First-principles data

Mg2HfO4 in Fd-3m, substitutional N on the O site, 12.5% N by r²SCAN+SOC → calculated widest gap near the Fermi level 3.511 eV, calculated gap between filled and empty levels 0.000 eV
B4 ZnO, substitutional Te on the Zn site, 25% Te by PBEsol → lattice constant a 3.195 Å, lattice constant c 5.912 Å, mean distance from the doped site to its 4 nearest neighbours 2.661 Å, change in volume per atom 9.619 %
HfV2O7 in Pa-3, substitutional Ag on the vanadium site, 1 in 8 by r2SCAN → net spin moment of the cell 2 μB, largest spin moment on one atom 0.824 μB
CuSO4 in P2_1/m, two-dimensional crystal, 1 layer by r²SCAN+D4 (remark: not the ground state) → cleavage energy 0.3 J/m2
Mg2PbSe2Te in Cmc2_1 by HSE06 → calculated band gap 2.3 eV
Ra2PdO3 in Immm, (001) slab, 13.5 Å film by PBEsol → work function 2.0 eV
Zr2Ni2Ag in P4/mbm, substitutional Cu on the Ni site, 1 in 12 by HSEsol → density of states within about 0.4 eV of the Fermi level 0.573 states/eV per atom
Cu2HgSiS3Se in Cm, (010) slab, 11.6 Å film by r²SCAN+D3(BJ) → surface energy 0.7 J/m2
Al6Ge5 in R-3c, substitutional C on the Al site, 2.78% C by HSE06 → calculated widest gap near the Fermi level 0.218 eV, calculated gap between filled and empty levels 0.000 eV
PtS2 in Pbca, sheet, 2 layers by SCAN+rVV10 → cleavage energy 0.3 J/m2
HfPd2Cu in I4/mmm, (100) slab, 3.9 Å film by r²SCAN+SOC (remark: doubtful) → density of states within about 0.2 eV of the Fermi level 0.921 states/eV per atom
CdBiS2Cl in C2/m, (010) surface, 7.9 Å film by r2SCAN → calculated band gap 2.4 eV
Nb6NiAu in Pm-3, neutral Ni-on-Nb antisite, 32-atom cell by PBEsol → density of states within about 0.4 eV of the Fermi level 1.109 states/eV per atom
Ga2SnBi2 in I4/mmm by PBEsol → density of states within about 0.2 eV of the Fermi level 0.450 states/eV per atom
WRhPt in I4mm, (100) surface, 5.5 Å film by MS-PBEl → density of states within about 0.2 eV of the Fermi level 1.155 states/eV per atom
NiAs-type BaO in P6_3/mmc, (11-20) slab, 11.2 Å film by HSE06 → surface energy 0.6 J/m2
SnTe3 in P4/nmm, (100) slab, 4.4 Å film by HSE06 → work function 4.1 eV
Hf5AlPb2 in I4/mcm, (101) surface, 7.4 Å film by r2SCAN → mean distance to the nearest neighbour 2.871 Å, distance between the film's outermost nuclei 6.325 Å, shortest distance between two atoms 2.759 Å
ordered CsYS1.5Te0.5 in P3m1 by r²SCAN+D3(BJ) → hole mass (harmonic mean over directions) 0.500 m_e
TaS2 in R-3m, substitutional Mg on the Ta site, 1 in 8 by PBEsol (remark: doubtful) → density of states within about 0.4 eV of the Fermi level 0.363 states/eV per atom
VSe2N3Cl2 in P-1 by PET-OMat-S+D3(BJ) (machine-learned potential) → formation energy -0.2 eV/atom
Zr2TiTe6, neutral Ti-on-Zr antisite in a sheet, 27-atom cell by PBEsol → work function 4.9 eV
beta-MoB2 in R-3m, substitutional Fe on the Mo site, 1 in 8 by mBEEF (remark: doubtful: it includes the strain energy of another functional's geometry) → substitution energy 1.8 eV
CuTa2O6 in Imm2, (100) slab, 8.5 Å film by HSE06 → mean distance to the nearest neighbour 1.883 Å, distance between the film's outermost nuclei 8.290 Å, shortest distance between two atoms 1.805 Å
Nb2Pt3 in Immm, (001) slab, 21.2 Å film by rev-vdW-DF2 → density of states within about 0.2 eV of the Fermi level 0.895 states/eV per atom
Y2C, (11-20) film, about 7 Å thick by PBEsol → density of states within about 0.2 eV of the Fermi level 0.917 states/eV per atom
ordered Zr0.5Ti0.5GeO4 in P2, substitutional Pd on the Ge site (site 1 of 2), 1 in 4 by r2SCAN → substitution energy 4.3 eV
Ba2SnBi2 in Immm, (010) slab, 11.1 Å film by PBEsol → density of states within about 0.2 eV of the Fermi level 0.511 states/eV per atom
AgGaTe2 in P21/c, (010) surface, 8.2 Å film by r2SCAN → surface energy 0.2 J/m2
Zr3In in P6_3/mmc, (10-10) slab, 10.8 Å film by r2SCAN → work function 3.3 eV
NiPd5Fe2 in I4/mmm by HSE06 (remark: doubtful: it includes the strain energy of another functional's geometry) → energy of mixing from Ni3Fe and Pd3Fe in the Pm-3m structure 13.30 meV/atom
Ta2Te3, neutral Ta monovacancy (11-fold site) in a sheet, 30-atom cell by MS-PBEl → density of states within about 0.4 eV of the Fermi level 0.406 states/eV per atom